DFT results

[DFT-r2SCAN] N on O's site in amorphous In-Ga oxide (In:Ga = 1:5), at an O site originally bonded to Ga at 1.83 Å, Ga at 1.85 Å, In at 2.13 Å (remark: a learned potential made the glass; not checked against measurements, and a related check on crystals missed; a single hole may be bound too weakly; one site in one model): (0/+) charge transition level below the CBM = 1.55 eV, (−/0) charge transition level below the CBM = 0.73 eV, (0/+) charge transition level above the VBM = 0.60 eV, (−/0) charge transition level above the VBM = 1.42 eV
[HSE06-D3(BJ)//r2SCAN+rVV10] β-Si3N4(0001) surface terminated with 6.0 OH nm⁻² and 6.0 NH nm⁻², reaction N-H* + Hf(NMe2)4 → N-Hf(NMe2)3* + HNMe2 (Hf(NMe2)4 = tetrakis(dimethylamido)hafnium) at a full inhibitor layer of bis(dimethylamino)dimethylsilane (bound by SiMe2(NMe2)2 + H* → SiC4H12N* + C2H7N; 2.0 per nm²), less one molecule per cell,, 1.50 nm² periodic slab model (remark: not checked against measurements; an unconfirmed saddle; other bonds change too; the slab has a lower form): transition-state energy relative to the separated reactants = 0.75 eV, E_TS − E_IS, with the adsorbed state as initial state (IS) = 1.96 eV, ΔE_TS, inhibited minus uninhibited surface, each at its best site = 1.08 eV
[rev-vdW-DF2] cod adsorbed on Ir(211), cod: 1,5-cyclooctadiene: ΔE_ZPE,ads = 0.01 eV, net atoms-in-molecules (AIM) charge of the adsorbate = -0.02 e, adsorption-induced work function shift Δφ for a surface area of 1.09 nm² per adsorbate = -1.09 eV, highest unscaled harmonic adsorbate frequency ω_max = 2988 cm-1
[DD-PBE0 on HSE06 geometries] GaP (gallium monophosphide), Ga self-interstitial, charge 0, spin 1/2, about Cs symmetry, nucleus: P with 4 Ga at 2.35 to 2.36 Å, 5.31 Å from the atom with the most spin, mean of 2 alike (remark: this charge is never the stable one; the state is in doubt; the isotropic part lacks core polarization): isotropic ³¹P hyperfine coupling constant = 49.2 MHz, axial hyperfine parameter b of phosphorus-31 (with A∥ = a + 2b) = 3.82 MHz
[LAK on r2SCAN geometries] amorphous phase of In-Ga-Zn-O with 1:3:2 cation stoichiometry, Ga atom (bonded to 4 O; 3.14 Å from the defect) at interstitial H (charge -1; as a hydroxyl; nearest metals Zn at 2.6 Å, In at 2.6 Å, In at 2.7 Å, Ga at 3.0 Å and Ga at 3.1 Å) (remark: such values missed their lab check; a learned potential made the glass; metals trap two of the electrons, and in HSE06 such forms are almost never as stable as charge +1): ⁷¹Ga NMR quadrupolar coupling parameter C_Q = -11.8 MHz
[r2SCAN+rVV10] Gd-substituted polar orthorhombic ZrO2 with Gd on 6.25% of cation sites and 1.56% of the O sites vacant to compensate it, Zr30Gd2O63 SQS (one configuration), (001) film strained biaxially by -1%, collective polarization reversal, o-t-o path (remark: 4f levels left out): average volume per cation in the transition-state structure = 33.94 Å^3, theoretical energy band gap (at the transition state) = 4.20 eV
[DFT-HSE06] a C dangling bond (backed by three Si, a C adatom over a second-layer C) near the interface of nitrided SiO2 on the polar faces of 4H-SiC, 0.4 Å into the amorphous SiO2 from interface 1, the Si face, (0001), of 4H-SiC against nitrided SiO2 (remark: one site in one model; shallow levels aren't counted): thermodynamically stable charge state with E_F at the 4H-SiC valence band maximum = 1 e, stable defect charge in the n-type limit (E_F = E_CBM) of 4H-SiC = 0.00 e
[ωB97M-V//ωB97X-D3(BJ)] gaseous SnF2(OH), name: difluoro(hydroxo)tin: cation relaxation energy (E_relaxed − E_neutral geometry) = -1.06 eV, change in anion energy upon geometry optimization from the neutral structure = -0.71 eV
[DFT-PBEsol] wurtzite-structure AlN containing 12.5 at.% beryllium and 12.5 at.% titanium relative to total cations, fully relaxed, single Al36Be6Ti6N48 SQS, single domain (remark: not checked against measurements): piezoelectric coefficient e33 = 2.33 C/m2, piezoelectric coefficient e31 = -0.63 C/m2, piezoelectric coefficient e15 = -0.22 C/m2, e31,f piezoelectric coefficient of a substrate-clamped film = -1.74 C/m2
[TASK] V_O near the interface of m-HfO2 (001) over amorphous SiO2, within monoclinic HfO2, 0.2 Å away from interface no. 1 (remark: one site in one model; one charge is only metastable; the same calculation in HSE06 missed its lab check): trap energy above the monoclinic HfO2 valence band, -1/-2 transition = 5.62 eV
[optB88-vdW//rev-vdW-DF2] H transfer from adsorbed CH3OH to adsorbed acac, giving Hacac* + CH3O*, on Mo(111), Hacac: acetylacetone (enol), acac: acetylacetonate (remark: not checked against measurements): reaction energy with each species adsorbed separately = -0.06 eV
[LAK ΔSCF on r2SCAN geometries] melt-quenched amorphous InGaZnO4 (quench rate 3 K/ps), O atom (neighbours In at 2.02 Å (which has 5 O), In at 2.05 Å (5 O), In at 2.17 Å (5 O); 2.24 Å from the defect) at an O vacancy (charge +2; the missing O was bonded to 3 In; nearest metals In at 2.3 Å, In at 2.6 Å, In at 2.7 Å, Ga at 2.8 Å and Ga at 3.1 Å) (remark: not checked against measurements; a learned potential made the glass; without the cell's charged background, about 0.2 eV higher per unit of positive charge): O 1s core-level binding energy shift relative to the O average in the defect-free film = -0.09 eV